DFT results

calcium scandium selenide (CaSc2Se4) [P2/m], at 600 K; r2SCAN+rVV10; cubic forces at classical thermal displacements percent of harmonic: 25; four phonon percent of heat carrying phonons scattering: 10; tunnelling percent of conductivity: 9